DFT results

ScMnCu₄Ga₂ [P4/mmm]
functional: r²SCAN
Cu–Ga nearest-neighbor distance: 2.57 Å
Mn–Cu nearest-neighbor distance: 2.57 Å
Sc–Cu nearest-neighbor distance: 2.66 Å